{"formula": "GeZr2SiO8", "sg": "Cmm2", "xc": "DFT (PBE)", "lowest optical phonon at the zone centre (negative if imaginary) [cm⁻¹]": 29.78, "mean electronic relative permittivity": 4.816, "long-wavelength refractive index (mean over directions)": 2.195}
{"formula": "LiBiCl6", "sg": "R-3", "case": "+2% uniaxial strain along [0001], other dimensions held", "xc": "PET-OMat-S (machine-learned potential)", "lowest optical phonon at the zone centre (negative if imaginary) [cm⁻¹]": -52.64}
{"formula": "Sb2SeTe2", "case": "free-standing 2D crystal", "xc": "MACE-MPA-0 (machine-learned potential)", "lowest optical phonon at the zone centre (negative if imaginary) [cm⁻¹]": 49.54}
{"formula": "InGa3As2Sb2", "sg": "Cmm2", "xc": "DFT (PBE)", "lowest optical phonon at the zone centre (negative if imaginary) [cm⁻¹]": 50.35}